Task: estimate the PET-OMat-S (machine-learned potential) result for the V_Cu[0] defect in Ta3Cu (Pm-3n) (32-atom supercell, Ta-rich conditions).
Answer: formation energy 3.14 eV

Task: estimate the r²SCAN result for a neutral Al vacancy in Y3Au2Al (P4/mmm) (24-atom cell, from the pure elements).
Answer: formation energy 1.43 eV

Q: What does r²SCAN give for a neutral Al-on-Mg antisite (site 3 of 3) in Mg5In6Al (Immm) (36-atom cell, from the pure elements)?
A: The formation energy is 0.66 eV.

Task: estimate the r²SCAN result for the V_Ba[0] defect in BaMg4Pd (Pmma) (24-atom simulation cell, with respect to the elemental phases).
Answer: formation energy 2.14 eV